Computed values

C_O+H near the a-SiO$_2$/a-InGaZnO$_4$ interface (model 2), 3.4 Å into the amorphous InGaZnO4 from interface 2 / TASK (remark: one site in one model; a metastable level in HSE06; the glass itself may hold the carrier; the passivant doesn't stay bonded at the defect; includes a wider rearrangement of the stack; an unsure charge correction; its depth differs with its charge; the same calculation in HSE06 missed its lab check) / ε(+7/+5) − E$_{VBM}$, a-InGaZnO$_4$: 1.65 eV / ε(+5/+3) − E$_{VBM}$, a-InGaZnO$_4$: 1.79 eV